First-principles data

r²SCAN run on cubic HfMn (space group Pm-3m) finished: unsigned on-site spin magnetic moment (Hf, w/ SOC) = 0.49 μB, unsigned on-site spin magnetic moment (Mn, w/ SOC) = 3.28 μB, net spin magnetisation including spin-orbit coupling = 2.36 μB per formula unit
r²SCAN+rVV10 run on C10H16MoN6 (space group P-1) finished: theoretical band gap = 1.50 eV
HSE run on triclinic (O₂)Sb(Cl₂)F₆ (space group P-1) finished: max abs(m) in O atomic spheres = 0.39 μB, max abs(m) in Cl atomic spheres = 0.13 μB
HSE run on triclinic SrMgMn(PO₄)₂ (space group P-1) finished: theoretical band gap = 5.24 eV
r²SCAN run on tetragonal Ba₂ThPuO₆ (space group I4/m) finished: mean atomic volume = 17.5 Å3/atom
r²SCAN+rVV10 run on Sr8Sb5Te (space group I-4) finished: electronic DOS at the Fermi energy = 0.53 per eV per atom
r²SCAN run on MgZr2As2 (space group P4/mbm) finished: imaginary part of the interband dielectric function at 0.5 eV = 32, imaginary part of the interband dielectric function at 0.75 eV = 25, imaginary part of the interband dielectric function at 1 eV = 18, imaginary part of the interband dielectric function at 1.25 eV = 11, imaginary part of the interband dielectric function at 1.5 eV = 19, imaginary part of the interband dielectric function at 2 eV = 17
r²SCAN+U run on triclinic Tl₂InVF₆ (space group P-1) finished: mean Bader atomic volume of thallium = 29.0 Å3, mean Bader atomic volume of indium = 25.5 Å3, mean Bader atomic volume of vanadium = 7.8 Å3, mean Bader atomic volume of fluorine = 14.6 Å3
r²SCAN+rVV10 run on tetragonal Ba₃GeO (space group I4/mcm) finished: pressure derivative of the band gap = -20.5 meV/GPa, theoretical hydrostatic deformation potential of the gap (dE_g/dlnV) = 0.88 eV, theoretical change in the smallest direct energy gap per unit volumetric strain = 0.88 eV, inverse volume compressibility = 42.7 GPa
r²SCAN+U run on monoclinic Na₂MnIn₂O₆ (space group C2/m) finished: mean atomic volume = 12.7 Å3/atom
r²SCAN run on tetragonal La₂AgO₂ (space group I4/mmm) finished: shear modulus μ = 21.9 GPa, Young's modulus of elasticity = 58.7 GPa, ν = 0.34, mass per unit volume = 6.31 g/cm^3, inverse volume compressibility = 60.4 GPa, universal anisotropy factor AU = 4.1
r²SCAN run on tetragonal NiPdCuSn (space group I-4m2) finished: Sn 5s orbital occupancy per atom = 1.4, normalized first moment of the occupied Sn 5s projected density of states about EF = -8.57 eV, Sn 5p orbital occupancy per atom = 3.0, normalized first moment of the occupied Sn 5p projected density of states about EF = -4.35 eV
r²SCAN run on Sc2GaSi2 (space group P4/mbm) finished: mean Bader atomic volume of scandium = 11.5 Å3, mean Bader atomic volume of gallium = 20.1 Å3, mean Bader atomic volume of silicon = 21.8 Å3
r²SCAN run on monoclinic BeGeAsP (space group Cc) finished: electron band mass = 0.38 mₑ
r²SCAN+U run on triclinic La₅Mo₄O₁₆ (space group P1) finished: electron band mass = 14.00 mₑ
r²SCAN run on K3ReO5 (space group P3121) finished: principal component of the electric field gradient at the rhenium site = -44.2 ×10²¹ V/m², EFG asymmetry parameter η at the Re site = 0.02, unsigned quadrupole coupling constant (QCC) of Re = 2074 MHz, frequency of the uppermost Re NQR line = 622 MHz
r²SCAN + SOC run on Na3PdGa3O8 (space group R-3m) finished: valence-band spin splitting = 0.00 meV, linear-in-k valence-band spin-splitting parameter = 0.00 eV Å, spin-orbit-induced spin splitting in the conduction band = 0.00 meV, conduction-band spin-splitting coefficient α = 0.00 eV Å
r²SCAN run on MgRhCuIn (space group F-43m) finished: shear modulus μ = 36.5 GPa, Young's modulus of elasticity = 99.7 GPa, ν = 0.36, mass per unit volume = 8.10 g/cm^3, inverse volume compressibility = 123 GPa, universal anisotropy factor AU = 6.2
r²SCAN run on trigonal Pr₂O₂(CN₂) (space group P-3m1) finished: compression modulus = 113 GPa
r²SCAN run on triclinic ZnInGaSe₂S₂ (space group P1) finished: electron band mass = 0.21 mₑ
r²SCAN run on orthorhombic CsNO₃ (space group Pmmn) finished: electron effective mass mn* (density of states) = 3.2 mₑ, CB effective density of states at room temperature = 1.4e+20 cm⁻³, CB1–CB2 separation = 0.42 eV, effective mass (holes) = 8.0 mₑ, valence band DOS mass = 9.5 mₑ, 300 K effective density of valence-band states NV = 7.4e+20 cm⁻³
r²SCAN run on tetragonal VW₈ (space group I4/mmm) finished: principal component of the electric field gradient at the vanadium site = -0.27 ×10²¹ V/m², EFG asymmetry parameter η at the V site = 0.00, unsigned quadrupole coupling constant (QCC) of V = 0.335 MHz, frequency of the uppermost V NQR line = 0.072 MHz
r²SCAN run on Y6InSe3S2 (space group C2/m) finished: 450 nm reflectance = 31 %, 550 nm reflectance = 38 %, 633 nm reflectance = 45 %, 650 nm reflectance = 47 %
r²SCAN+rVV10 shifted to the HSE06 gap run on NaSr2LaS4 (space group P2/m) finished: RI at 589 nm (vibration direction 44° from a) = 2.24, RI at 589 nm (along b) = 2.26, refractive index at 589 nm at 25° to the c axis = 2.32
r²SCAN+rVV10 run on Ni2IrTe6 (space group C2/m) finished: lightness in the CIE L*a*b* color space = 81, a* coordinate in CIELAB color space = 0.00, b* value = 6, metric chroma C*ab = 6
r²SCAN run on tetragonal LuB₄ (space group P4/mbm) finished: mean atomic volume = 9.8 Å3/atom
r²SCAN run on trigonal VCrP₂ (space group P-3m1) finished: imaginary part of the interband dielectric function at 3 eV = 12, imaginary part of the interband dielectric function at 5 eV = 11
r²SCAN run on V6FeCo (space group Pm-3) finished: imaginary part of the interband dielectric function at 0.5 eV = 95, imaginary part of the interband dielectric function at 0.75 eV = 88, imaginary part of the interband dielectric function at 1 eV = 69, imaginary part of the interband dielectric function at 1.25 eV = 65, imaginary part of the interband dielectric function at 1.5 eV = 60, imaginary part of the interband dielectric function at 2 eV = 39
r²SCAN run on orthorhombic W₃CoB₃ (space group Cmcm) finished: compression modulus = 361 GPa
r²SCAN run on orthorhombic Ag₁₄AuBi (space group Amm2) finished: N_4d(EF) of Ag in states/(eV·Ag atom) = 0.039, N_5d(EF) of Au in states/(eV·Au atom) = 0.081, N_6s(EF) of Bi in states/(eV·Bi atom) = 0.052, N_6p(EF) of Bi in states/(eV·Bi atom) = 0.52
r²SCAN run on LaY3S6 (space group P21/m) finished: electron band mass = 0.76 mₑ
r²SCAN run on orthorhombic Mg₈PtIn₂ (space group Immm) finished: unscreened plasma energy of the conduction electrons = 5.27 eV, lowest bare plasma energy over all polarisations = 5.02 eV, lowest volume plasmon energy Ep = 11.61 eV, Q_LSP (−ε′/ε″) at 633 nm = 0.44, fraction of incident sunlight absorbed by an opaque specimen = 29 %, VLT (10 nm film) = 13 %